{"formula": "BaCd₂Sb₂", "sg": "P-3m1, trigonal", "case": "(11-20) surface plane, t_film = 9.7 Å", "xc": "GGA-PBE", "surface energy σ [J m-2]": 0.38}
{"formula": "ordered KCl₀.₅Br₀.₅", "sg": "R-3m, rhombohedral", "case": "(10-10) surface plane, t_film = 3.8 Å", "xc": "HSE06@PBE", "computed minimum direct band gap [eV]": 4.439}
{"formula": "MgCd₂ZnSe₄", "sg": "I-4, tetragonal", "case": "Na-on-Mg substitution (Na(Mg)), 1 of 4 replaced", "xc": "PET-OMAD-S+D3(BJ) (machine-learned potential)", "substitutional energy [eV]": 1.47}
{"formula": "ferroelectric orthorhombic ZrO₂", "case": "(100) surface plane, t_film = 5.3 Å", "experiment": "ZrO2 (amorphous): mean surface energy 0.7 J/m² (surface enthalpy, derived from calorimetric data)", "xc": "GGA-PBE", "remark": "doubtful: it includes the strain energy of another functional's geometry", "surface energy σ [J m-2]": 1.11}